Simulation summary

Compound; Symmetry; Functional; Energy separation between the two highest valence bands [eV]
aluminum monotelluride; R3m; r2SCAN+rVV10; 1.09
C6H22Cl7N4Rh; C2/c; r2SCAN+rVV10; 0.00
K2Mg2O3; P21/c; r2SCAN meta-GGA; 0.00
MgIn2S4; R-3m; r2SCAN+rVV10; 0.00
C8H8O4W; Aea2; r2SCAN+rVV10; 0.00
As1 Bi1 Na2 Se4; P2/m; r2SCAN+rVV10; 0.15
Bi1 C1 Ca1 F1 O4; Pcca; r2SCAN meta-GGA; 0.00
F1 Ga1 K1 O4 P1; Pna21; r2SCAN meta-GGA; 0.00
C11H18Cl3N2NbO2; P-1; r2SCAN+rVV10; 0.00
Cu1 Se2 Sn1 Te1 Y1; Cmcm; r2SCAN+rVV10; 0.35
terbium tantalate; P2/c; r2SCAN meta-GGA; 0.11
BaHgPdF6; C2; r2SCAN meta-GGA; 0.20
O12 Sn1 Ta1 V3; R3c; r2SCAN meta-GGA; 0.01
orthorhombic SiS2; Ibam; r2SCAN+rVV10; 0.81
TlGaO2; Ima2; r2SCAN meta-GGA; 0.56
ordered RbI0.25Br0.75; Cmmm; r2SCAN+rVV10; 0.06
Lu1 Na1 O8 Se2; C2/m; r2SCAN meta-GGA; 0.22
Ag2 F8 Mg3; C2/m; r2SCAN meta-GGA; 0.00
Br4 In1 Rb1 Zn1; P21/m; r2SCAN+rVV10; 0.00
RbLaO2; R-3m; r2SCAN meta-GGA; 0.00
Bi2GeO5; C2/c; r2SCAN meta-GGA; 0.00
C6H7Cl2N; P-1; r2SCAN+rVV10; 0.12
As1 Cl1 F2; Ama2; r2SCAN+rVV10; 0.00
C8H8N2OS; P-1; r2SCAN+rVV10; 0.22
Ba4PdTi2O10; Cmce; r2SCAN meta-GGA; 0.00
Cl6 Pb1 Rb2 Sn1; P21/c; r2SCAN+rVV10; 0.60
Cl8 Pt1 Sr2; C2/m; r2SCAN+rVV10; 0.00
BiOSe; I4/mmm; r2SCAN meta-GGA; 0.17
Br1 F1 Ra1; P4/nmm; r2SCAN+rVV10; 0.00
Na1 O14 S2 V3; R32; r2SCAN meta-GGA; 0.37
Ge3 O25 P6 Si2; P-31c; r2SCAN meta-GGA; 0.00
In4I3Cl; Cmmm; r2SCAN+rVV10; 0.16